Simulation summary

formula & space group & system & functional & remark & calculated band gap E$_{g}$ [eV] \\
\hline
FeSc$_{2}$V$_{3}$ & P6$_{3}$/mmc, #194 & - & HSE06 & - & 0.00 \\
C$_{18}$H$_{10}$Br$_{2}$N$_{2}$ & P2$_{1}$/c, #14 & - & PBEsol+D3(BJ) & - & 2.10 \\
C$_{8}$H$_{14}$O$_{4}$ & P1, #1 & pressurized to 1.5 GPa & rVV10 & - & 4.94 \\
Cu$_{2}$Rb$_{2}$STe & Amm2, #38 & -3% axial strain in the [010] direction & PBEsol & - & 1.29 \\
ordered Mg$_{0.5}$Cd$_{0.5}$S & P3m1, #156 & -1% (10-10) biaxial strain & PBEsol+D3(BJ) & - & 1.81 \\
Pb$_{2}$S$_{2}$SeZn & C2, #5 & - & r2SCAN0 & - & 1.70 \\
OS$_{3}$Sc$_{2}$Sr & Cmc2$_{1}$, #36 & +1.5% (001) biaxial strain & HSE06 & - & 2.14 \\
HfI$_{2}$Se$_{2}$ & P-1, #2 & - & revM06 & - & 3.65 \\
wurtzstannite Cu$_{2}$S$_{4}$SnZn & - & - & PBEsol & doubtful: the gap is so narrow that the bands may be crossed or inverted & 0.06 \\
MoNiCuAl & P4mm & +2% biaxial strain in the (100) plane, other dimensions held & PBEsol & - & 0.00 \\
NiPtSi$_{4}$Zr$_{2}$ & Cmc2$_{1}$, #36 & Cmc21 ordered phase, 100% dissimilar pairs & PBEsol & - & 0.00 \\
HfZr3STe7 & P3m1 & +0.8% biaxial strain in the (0001) plane & rev-vdW-DF2 & - & 0.00 \\